Simulation summary

Formula, Space group, System, Functional, Remark, Result
monoclinic In5Ga2As3Sb4, "Cm, #8", "zinc substitutional on gallium (next to 1 As and 3 Sb), sublattice concentration 1/6", DFT (PBEsol), -, calculated HOMO-LUMO energy gap ΔE_HL 0.000 eV
trigonal AgAuCuSn, "P3m1, #156", -, rev-vdW-DF2, -, DOS near E_F (about ±0.2 eV) 0.379 states/eV per atom; average Fermi velocity 9.285 10⁵ m/s
orthorhombic Ga3NAs2, "Pmm2, #25", "neutral missing nitrogen atom, 24-atom simulation cell", DFT-LDA, doubtful, total spin moment per cell 0.306 μ_B; highest spin magnetic moment among all atomic sites 0.024 μ_B
USiSe, I4/mmm, "(100) surface, 7.7 Å film", PET-OMat-S (machine-learned potential), -, surface energy per unit area 1.1 J/m^2
IrZn2Ge, -, "(0001)-oriented film, thickness: approx. 8 Å, indexing: ordered cell", HSE06 hybrid DFT, -, DOS near E_F (about ±0.2 eV) 0.186 states/eV per atom
ZrTaSi, P4/nmm, "(100) surface, 7.6 Å film", r2SCAN meta-GGA, -, calculated E_gap 0.0 eV
YPt5Pd2, Pbam, "Au substituting for Pd, 1 in 8", optB88-vdW, doubtful: it includes the strain energy of another functional's geometry, energy of substitution 0.1 eV
Pt4Cu, I4/m, "(110) surface, 4.3 Å film", r²SCAN+SOC, doubtful: it includes the strain energy of another functional's geometry, surface energy per unit area 2.3 J/m^2
La2Cu7AgSi4, Cm, -, r2SCAN meta-GGA, -, average distance from Ag to its 2 nearest neighbors 2.562 Å; average distance from Cu to its 2 nearest neighbors 2.388 Å
rhombohedral RbPt2S3, "R-3m, #166", -, DD-RSH-CAM, -, calculated maximum bandgap in the neighbourhood of the Fermi energy 2.434 eV; calculated HOMO-LUMO energy gap ΔE_HL 2.434 eV
LaCr2P2, I4/mmm, -, DFT (PBEsol), -, a 3.751 Å; lattice parameter c 11.63 Å; crystallographic density D_x 6.186 g/cm^3; average nearest-neighbor distance 2.448 Å; shortest interatomic contact 2.285 Å
tetragonal BaAu2GaAl(100) surface, "P4/nmm, #129", film thickness 6.9 Å, HSE06 hybrid DFT, -, E_vac − E_F 3.3 eV
SnSTe, R3m, "neutral S vacancy (site 1 of 2), 24-atom cell", DFT-LDA, -, DOS near E_F (about ±0.4 eV) 0.377 states/eV per atom
monoclinic HfTi4C2N3, "C2/m, #12", "neutral missing nitrogen atom (next to 1 Hf and 5 Ti), 30-atom simulation cell, with respect to the elemental phases", HSE06 hybrid DFT, doubtful: it includes the strain energy of another functional's geometry, defect formation enthalpy ΔH_f 2.8 eV
YCoGa, P31m, "In substituting for Ga, 1 in 9", HSE06 hybrid DFT, "doubtful: the cells may differ in a second way, such as a distortion that only some of them made, so their differences needn't come from the stated change", energy of substitution 0.2 eV
CdHgSSe, Pmn21, "(100) surface, 10.6 Å film", HISS, -, IP 6.5 eV
Sn3S4Se2, P3m1, -, SCAN0, -, calculated maximum bandgap in the neighbourhood of the Fermi energy 2.681 eV; calculated HOMO-LUMO energy gap ΔE_HL 2.681 eV
orthorhombic MgInGaO4, "Imma, #74", "silicon substitutional on indium, sublattice concentration 1/4", optB88-vdW, doubtful: it includes the strain energy of another functional's geometry, energy of substitution -1.6 eV
orthorhombic ordered Cd0.6Zn0.4Se0.4Te0.6, "Imm2, #44", -, DFT (PBEsol), without LO-TO splitting, maximum zone-center phonon frequency (no LO-TO splitting) 195 cm-1
cubic Nb3V, "Fm-3m, #225", -, HLE17, -, calculated E_gap 0.0 eV
orthorhombic ordered Mg0.2Zn0.8O(010) surface, "Immm, #71", film thickness 6.4 Å, BLYP, -, IP 4.8 eV
tetragonal WPt3Cu2(101) surface, "P4/mmm, #123", film thickness 10.7 Å, r2SCAN meta-GGA, -, surface energy per unit area 2.1 J/m^2
tetragonal HfRh4Ga3, "P4/mmm, #123", -, DFT (PBEsol), -, DOS near E_F (about ±0.4 eV) 0.359 states/eV per atom
hexagonal KYO2(11-20) surface, "P63/mmc, #194", film thickness 5.1 Å, N12-SX, -, calculated E_gap 2.5 eV